Computed values

At the DFT (LDA) level, Y8GeAs3Te3 (space group R-3m) shows a near-Fermi-level density of states (DOS, window half-width ≈ 0.4 eV) of 0.463 states/eV per atom. At the DFT-r2SCAN level, a (010)-oriented Sr4Ca3Zn2 surface (space group C2/m, No. 12) (6.3 Å thick layer) shows a near-Fermi-level density of states (DOS, window half-width ≈ 0.2 eV) of 1.054 states/eV per atom. At the r2SCAN+rVV10 level, HfPt2Ni (space group P4/mmm, No. 123) shows a near-Fermi-level density of states (DOS, window half-width ≈ 0.4 eV) of 0.227 states/eV per atom. At the HSE12s level, HfZrTaSe6 (space group R3) shows a near-Fermi-level density of states (DOS, window half-width ≈ 0.4 eV) of 0.336 states/eV per atom.